Simulation summary

Calculations on a Zn atom (neighbours O at 1.83, 1.89 and 1.94 Å; nearest metal Zn at 2.65 Å; 2.32 Å from the defect) at an O vacancy (charge +2; the missing O was bonded to 2 In and 2 Zn; nearest metals Zn at 2.3 Å, Zn at 2.4 Å, In at 2.4 Å, In at 2.7 Å and Zn at 2.9 Å) in amorphous indium-zinc oxide (1:5 In:Zn) with DFT (r2SCAN) (remark: such values missed their lab check; a learned potential made the glass) yield a ⁶⁷Zn quadrupolar coupling constant C_Q of 53.9 MHz and a η_Q of 0.47.
With DFT (r2SCAN), we obtain for a Zn atom (bonded to 4 O at 1.92 to 1.98 Å) in amorphous Ga-Zn oxide (Ga:Zn = 1:5) (defect-free, quenched sample 7) (remark: such values missed their lab check; a learned potential made the glass) a ⁶⁷Zn quadrupolar coupling constant C_Q of -15.6 MHz and a η_Q of 0.34.
With DFT (r2SCAN), we obtain for a Zn atom (bonded to 4 O; 2.37 Å from the defect) at an O vacancy holding two H (charge +2; as one H on metal and a hydroxyl; the missing O was bonded to 2 Ga and 1 Zn; nearest metals Ga at 1.9 Å, Ga at 1.9 Å, Ga at 2.9 Å, Zn at 3.0 Å and Zn at 3.3 Å) in amorphous gallium-zinc oxide (1:2 Ga:Zn) (remark: such values missed their lab check; a learned potential made the glass) a ⁶⁷Zn quadrupolar coupling constant C_Q of -15.8 MHz and a η_Q of 0.58.
Calculations on a Zn atom (bonded to 4 O; 2.46 Å from the defect) at interstitial H (charge +1; as a hydroxyl; nearest metals Ga at 2.4 Å, Zn at 2.5 Å, Ga at 2.5 Å, Ga at 2.6 Å and Zn at 3.3 Å) in amorphous gallium-zinc oxide (2:1 Ga:Zn) with DFT (r2SCAN) (remark: such values missed their lab check; a learned potential made the glass) yield a ⁶⁷Zn quadrupolar coupling constant C_Q of 8.4 MHz and a η_Q of 0.61.